Calculated properties

formula & space group & system & method & remark & result \\
\hline
adsorbate-free Ir(111) & - & N atom (in C2H6N; bonded to 2 C, and to Ir of the surface) of reacted ZrCp(NMe2)3 (split into C9H17N2Zr (on Ir) and C2H6N (on Ir)), coverage 0.98 per nm² & RPBE ΔSCF on r²SCAN+rVV10 geometries & its lab check passed, but had no case like this; other products may be lower & binding energy of the N 1s photoemission line (zero at the Fermi level, calibrated using one measured line) 397.60 eV \\
α-Al2O3 & R-3c & Ga on Al's site, neutral & hybrid DFT (HSE06) & - & smallest eigenvalue of the on-site force-constant matrix of Ga 18.1 eV/Å²; middle eigenvalue of the on-site force-constant matrix of Ga 23.4 eV/Å²; maximum principal value of the onsite force-constant tensor Φ$_{ii}$ of the gallium atom 23.4 eV/Å² \\
conversion of aqueous [SnCl$_{2}$(OH)$_{4}$]²⁻ to [SnCl$_{3}$(OH)$_{3}$]²⁻ and H$_{2}$O by H⁺ and Cl⁻ ions & - & - & ωB97M-V/SMD//B3LYP-D4 with no outer waters and a literature proton hydration energy & not checked against measurements, and ωB97M-V/SMD's mean absolute error on binding constants is 8.1 log units & decimal logarithm of the equilibrium constant K at 25 °C 10.1; standard reaction free energy ΔG° at 25 °C -57.6 kJ mol⁻¹ \\
(10$\bar{1}$4) CoCl$_{2}$ surface & - & reaction Co(DME)* + 2 Cl* → Co vacancy + CoCl2(DME)(g) (DME = 1,2-dimethoxyethane) at a top Co atom (originally bonded to 5 Cl), 1.49 nm² cell & rev-vdW-DF2//r²SCAN+rVV10 & not checked against measurements & etch product desorption energy 1.74 eV \\
Ni at the Ir(111)/TiN(111) coincidence interface with Ti-terminated TiN & - & one solute atom per 1.02 nm², matched at 16:13 surface cells, rotated by 13.9°, TiN strained by 0.8% and 0.8% & DFT (PBEsol) & the same calculation in r2SCAN missed its lab check; an idealized interface, with no sites tried inside the TiN; the conductor would break within itself first & Rice-Wang change in work of separation per solute atom, solute on the TiN fracture surface (negative if embrittling) 0.38 eV \\
monoclinic ZrO$_{2}$ & #14 & As$_{i}$ defect, in the growth that favours it most, with chemical potentials relative to the elements of 0 eV for As & r²SCAN with HSE06 band edges & a lower state may be missing; an unsure finite-size correction; not checked against measurements & energy of formation for net charge +5 with the electron chemical potential at the VBM -6.70 eV; energy of formation for net charge +4 with the electron chemical potential at the VBM -4.54 eV \\
gaseous Ni(CO)3(N2) & - & name: tricarbonyl(dinitrogen)nickel & r²SCAN-D4//ωB97X-D3(BJ) & not checked against measurements & electron affinity (adiabatic, anion in loosely held pieces) 1.07 eV; E(neutral) − E(anion) at the optimised anion geometry (weakly bound fragments) 1.54 eV \\
cubic In$_{2}$O$_{3}$ & - & Ga$_{In}$ defect, S6-symmetric In site, charge +2, no free-carrier scattering, 1e20 defects/cm³, 300 K, relaxation-time approximation & HSE06 (partly with r²SCAN force constants) + T-matrix and Boltzmann transport & the same calculation in r2SCAN missed its lab check on dopants that give free carriers; the defect's scattering is probably a little low; rough, as an atom is too loosely held to be harmonic & phonon frequency at 50% cumulative lattice thermal conductivity 1.2 THz; cutoff phonon mean free path for 50% accumulation of κ$_{lat}$ 180 nm \\
O vacancy with added S near the interface of SiO2 on Si3N4 & - & 0.2 Å into the amorphous Si3N4 from interface 1 & HISS & one site in one model; the carrier is trapped on other atoms nearby; not checked against measurements & binding energy E$_{b}$ referenced to an isolated S atom, positive for a bound state, for the Fermi level at the conduction band minimum of amorphous Si$_{3}$N$_{4}$ 2.88 eV \\
the gas-phase dissociative ionization e⁻ + MoCl4(PMe3) → MoCl4 + PMe3⁺ + 2 e⁻ & - & - & PBE0-D3(BJ)//ωB97X-D3(BJ) & not checked against measurements & thermodynamic threshold energy at 0 K 9.10 eV \\
an adlayer of AlF on Al/Co-terminated CoAl(110) & - & 0.91 nm² cell & RPBE//rev-vdW-DF2 & not checked against measurements & average chemisorption or physisorption energy per adsorbate at 13.2 per nm², negative if bound -1.90 eV \\
CH$_{2}$C(N)CH$_{2}$O + O → CH$_{2}$C(N)CHO + OH reaction with all species adsorbed on Cu(111) & - & - & optB88-vdW//rev-vdW-DF2 & not checked against measurements & energy of reaction with all species adsorbed separately -0.57 eV \\
the gas-phase dissociative electron attachment e⁻ + AuCl3 → AuCl2 + Cl⁻ & - & - & r²SCAN-D4//ωB97X-D3(BJ) & not checked against measurements & thermodynamic threshold energy at 0 K -2.25 eV \\
InGaZnO4 & P2/m & vanadium (V, which isn't a vacancy) on Ga's site, with its cations ordered, net spin 0 μB at charge +2 and 1 μB at charge +1 & DD-r²SCAN & - & ΔQ (+2/+1) 2.54 amu^½ Å; largest shift in atomic position between the relaxed +2 and +1 charge states 0.14 Å \\
wurtzite AlN with Sc on 25% of the cation sites, with the dopants confined to every second basal plane & - & stress-free, Al36Sc12N48 cell & r²SCAN+rVV10 & this method missed its lab check & ε∞ (E ⊥ c) 4.84; ε$_{∞}$ parallel to c 4.94 \\
a single Cu adatom on Zr(0001) & - & - & RPBE & the same calculation in r2SCAN+rVV10 missed its lab check on metal adatoms; the program warned about an electronic state; the slab's magnetism may be an artefact & adsorption energy relative to the free atom (negative = bound) -3.085 eV \\
monoclinic HfO$_{2}$ & #14 & Te$_{O}$ defect, on the O site with 4 Hf neighbours at a mean 2.20 Å, net spin 0 μB at charge +6 and 1 μB at charge +5 & DFT (r2SCAN) & it has rearranged away from the named sites; one charge is never the lowest (negative U); an unsure charge correction; this method missed its lab check & (5+/6+) defect level above the top of the valence band 0.64 eV; (5+/6+) defect level below the bottom of the conduction band 3.94 eV \\
the reaction CHOH* → HCO* + H* on Ni/Si-terminated NiSi(010) (axes b < a < c) & - & - & RPBE//rev-vdW-DF2 & - & activation energy from the adsorbed reactant 0.70 eV \\
ScAl & Pm-3m & H trapped at a vacancy of Sc, H next to 2 Al and 3 Sc & DFT (r2SCAN) & - & QTAIM atomic charge q(H) -0.99 e; volume of the H atom's Bader basin 8.8 Å³ \\
an extra Cu atom in amorphous Al3O3N & - & charge +2, mean over cells' lowest sites & DFT (r2SCAN) & a learned potential made the glass; charge or spin leaves the guest in some cells & Bader effective charge of Cu, positive for electron loss 0.64 e; total magnetization 1 Bohr magnetons \\
interstitial F in non-crystalline Ga-Zn oxide of metal ratio Ga:Zn = 1:5 & - & charge -1, as a fluoride ion, with F bonded to Ga at 1.99 Å, Zn at 2.13 Å, Zn at 2.19 Å & DFT (r2SCAN) & a learned potential made the glass & highest harmonic LVM wavenumber of the defect in a rigid host 382 1/cm; net Bader charge of that fluorine atom -0.81 e \\
a-InGaZnO (In:Ga:Zn = 4:1:1) & - & In atom (bonded to 5 O at 2.10 to 2.24 Å), defect-free, quenched sample 4 & DFT (r2SCAN) & such values missed their lab check, which had only other elements; a learned potential made the glass & ¹¹⁵In C_Q 245 MHz; quadrupolar asymmetry parameter η$_{Q}$ 0.67 \\
CH$_{3}$CH$_{2}$C adsorbed on the Ru(0001) surface & - & - & r²SCAN+rVV10//rev-vdW-DF2 & the same calculation in rev-vdW-DF2 missed its lab check & formation energy relative to CH$_{4}$(g) and H$_{2}$(g) 1.47 eV \\
amorphous SiO2 with 4.1 OH per nm² & - & trimethylindium adsorbed on a full inhibitor layer of (dimethylamino)trimethylsilane (bound by SiMe3(NMe2) + H* → SiC3H9* + C2H7N; 2.8 per nm²), less one molecule per cell,, 1.45 nm² cell & transition-state theory on ωB97M-V//r²SCAN+rVV10 & not checked against measurements; one patch of a glass that a learned potential made; the slab has a lower form; with estimated vibrations & molecular desorption activation energy from the local Arrhenius slope at 250 °C 0.72 eV; 150 °C rate constant for desorption as the intact molecule, as log10(k/s⁻¹) 10.6; 250 °C rate constant for desorption as the intact molecule, as log10(k/s⁻¹) 12.2 \\
gas-phase dissociative ionization e⁻ + AlH(OtBu) → Al(OtBu)⁺ + H + 2 e⁻ & - & - & CCSD(T)//ωB97X-D3(BJ) & not checked against measurements & thermodynamic threshold energy at 0 K 9.93 eV \\
orthorhombic antipolar Hf$_{0.5}$Zr$_{0.5}$O$_{2}$ (space group No. 61, Pbca) containing scandium on 12.5% and tantalum on 12.5% of its cation sites & - & stress-free, one quasi-random Hf12Zr12Sc4Ta4O64 cell & DFT (LDA) & not checked against measurements & shortest cell edge in the pseudocubic setting 4.938 Å; pseudocubic lattice parameter b$_{pc}$, with a$_{pc}$ ≤ b$_{pc}$ ≤ c$_{pc}$ 4.994 Å; longest edge of the pseudocubic cell 5.167 Å \\
N on O's site in amorphous In-Zn oxide (In:Zn = 2:1) & - & mean over 4 sites with 3 In + 1 Zn around the replaced O & hybrid DFT (HSE06) & a learned potential made the glass; not checked against measurements, and a related check on crystals missed; a single hole may be bound too weakly & effective correlation energy U_eff -0.54 eV \\
CsCl-type NiAl(110) / 6 atomic planes of Ta-terminated anti-CdI2-type Ta2N(0001) / CsCl-type NiAl(110) junction & - & listed from the bottom up, matched at 8:11:8 surface cells, strained by up to 3.2%, each crystal's close-packed rows turned from the last one's by 8° then 8° & DFT (r2SCAN) & this method missed its lab check; an idealized interface & interfacial work of adhesion, Ta$_{2}$N to upper NiAl 3.95 J/m^2 \\
TiBr$_{3}$* → TiBr$_{2}$* + Br* on the Si-terminated C54-TiSi$_{2}$(111) surface & - & - & r²SCAN+rVV10//rev-vdW-DF2 & the same calculation in rev-vdW-DF2 missed its lab check & activation energy from the adsorbed reactant 0.12 eV \\
sphalerite-structure ZnO:Mg (50 at.% of cations) & - & stress-free, one quasi-random Zn24Mg24O48 cell & r²SCAN+rVV10 & - & cell volume normalized per cation site 23.45 Å³ \\
gaseous SiEt2Cl & - & name: chlorodiethylsilicon & PBE0-D3(BJ)//ωB97X-D3(BJ) & not checked against measurements & vertical IP 7.66 eV; adiabatic ionisation potential (AIP) 6.56 eV; vertical electron affinity 0.69 eV; anion vertical electron detachment energy (VEDE) 2.09 eV \\
gas-phase dissociative ionization e⁻ + SiH3(OtBu) → SiH3⁺ + OtBu + 2 e⁻ & - & - & PBE0-D3(BJ)//ωB97X-D3(BJ) & not checked against measurements & thermodynamic threshold energy at 0 K 12.69 eV \\